Computed values

When Ca2BO3Cl (P21/c) (300 K) is calculated with r2SCAN, the κ_L is 3.7 W/m·K, the κ_lat without phonon-isotope scattering is 3.8 W/m·K, the phonon thermal conductivity κ_ph in grains of size 100 nm is 2.9 W/m·K, the thermal diffusivity of the lattice is 1.8 mm²/s, the volumetric heat capacity at constant volume is 2.03 MJ/(m³ K) and the heat-capacity-weighted anharmonic linewidth-to-frequency ratio in percent is 1.7. We ran r²SCAN+U on V4BaO9 (P2/c) (600 K) and found that its a-axis phonon thermal conductivity κ_ph is 1.4 W/m·K, its lattice thermal conductivity along the b axis is 2.5 W/m·K and its lattice thermal conductivity along [001] is 2.5 W/m·K. When 6H-perovskite Ru2MgBa3O9 (300 K) is calculated with r2SCAN, the a-axis phonon thermal conductivity κ_ph is 4.1 W/m·K, the lattice thermal conductivity along the b axis is 4.1 W/m·K and the lattice thermal conductivity along [001] is 4.2 W/m·K. When Ag3Pr2CsTe5 (Cmcm) (300 K) is calculated with r²SCAN+rVV10, the κ_L is 0.74 W/m·K, the κ_lat without phonon-isotope scattering is 0.74 W/m·K, the phonon thermal conductivity κ_ph in grains of size 100 nm is 0.58 W/m·K, the thermal diffusivity of the lattice is 0.59 mm²/s, the volumetric heat capacity at constant volume is 1.26 MJ/(m³ K) and the heat-capacity-weighted anharmonic linewidth-to-frequency ratio in percent is 5.7. When Cd7MgTe8 (F-43m) (300 K) is calculated with r²SCAN+rVV10, the κ_L is 4.2 W/m·K, the κ_lat without phonon-isotope scattering is 4.3 W/m·K, the phonon thermal conductivity κ_ph in grains of size 100 nm is 1.9 W/m·K, the thermal diffusivity of the lattice is 3.6 mm²/s, the volumetric heat capacity at constant volume is 1.17 MJ/(m³ K) and the heat-capacity-weighted anharmonic linewidth-to-frequency ratio in percent is 2.4. When PbRbIO6 (P6322) (300 K) is calculated with r2SCAN, the a-axis phonon thermal conductivity κ_ph is 3.5 W/m·K, the lattice thermal conductivity along the b axis is 3.5 W/m·K and the lattice thermal conductivity along [001] is 0.85 W/m·K. When AuSr2F6 (Cmce) (300 K) is calculated with r2SCAN, the κ_L is 3.1 W/m·K, the κ_lat without phonon-isotope scattering is 3.1 W/m·K, the phonon thermal conductivity κ_ph in grains of size 100 nm is 2.2 W/m·K, the thermal diffusivity of the lattice is 1.3 mm²/s, the volumetric heat capacity at constant volume is 2.34 MJ/(m³ K) and the heat-capacity-weighted anharmonic linewidth-to-frequency ratio in percent is 3.7. When Cr3FeZn2O8 (R-3m) (600 K) is calculated with r²SCAN+U, the κ_L is 14 W/m·K, the κ_lat without phonon-isotope scattering is 15 W/m·K, the phonon thermal conductivity κ_ph in grains of size 100 nm is 7.7 W/m·K, the thermal diffusivity of the lattice is 4.0 mm²/s, the volumetric heat capacity at constant volume is 3.66 MJ/(m³ K) and the heat-capacity-weighted anharmonic linewidth-to-frequency ratio in percent is 1.8. When WY2O6 (P212121) (300 K) is calculated with r2SCAN, the a-axis phonon thermal conductivity κ_ph is 3.4 W/m·K, the lattice thermal conductivity along the b axis is 3.3 W/m·K and the lattice thermal conductivity along [001] is 3.3 W/m·K. When Mg2SiSe4 (Pnma) (at 600 K) is calculated with r2SCAN, the a-axis phonon thermal conductivity κ_ph is 1.1 W/m·K, the lattice thermal conductivity along the b axis is 1.3 W/m·K and the lattice thermal conductivity along [001] is 2.0 W/m·K. In the lab, GaP (F-43m) shows a thermal conductivity of 110 W/(m K) (298 K, undoped). When 3C-GaP (300 K) is calculated with r2SCAN, the κ_L is 100 W/m·K, the κ_lat without phonon-isotope scattering is 110 W/m·K, the phonon thermal conductivity κ_ph in grains of size 100 nm is 23 W/m·K, the thermal diffusivity of the lattice is 57 mm²/s, the volumetric heat capacity at constant volume is 1.78 MJ/(m³ K) and the heat-capacity-weighted anharmonic linewidth-to-frequency ratio in percent is 0.59. We ran r²SCAN+U on Mn5MgO8 (I-4m2) (300 K) and found that its a-axis phonon thermal conductivity κ_ph is 16 W/m·K, its lattice thermal conductivity along the b axis is 16 W/m·K and its lattice thermal conductivity along [001] is 9.0 W/m·K.